DFT results

crystal; functional; remark; result
P63mc InN(11-20) on F-43m AlSb(110); r²SCAN+rVV10 with HSE06 band edges; -; "VBO (InN relative to AlSb) -1.10 eV; CBO (InN relative to AlSb) -1.97 eV"
tetragonal Si3Ge(110) [diamond structure (100)]/cubic Ge(100) heterojunction, fit 2; r²SCAN+rVV10 with HSE06 band edges; not checked against measurements; "VBO (Si3Ge relative to Ge) -0.66 eV; CBO (Si3Ge relative to Ge) -0.51 eV"
P-3m1 Ge2Sb2Te5(0001) on I-42m Ag2ZnSnS4(110); r²SCAN+rVV10 with HSE06 band edges; -; "VBO (Ge2Sb2Te5 relative to Ag2ZnSnS4) 0.79 eV; CBO (Ge2Sb2Te5 relative to Ag2ZnSnS4) -0.20 eV"
monoclinic B4C(010)/cubic ScPdSb(110) heterojunction; r²SCAN+rVV10 with HSE06 band edges; -; "VBO (B4C relative to ScPdSb) -1.67 eV; CBO (B4C relative to ScPdSb) 1.71 eV"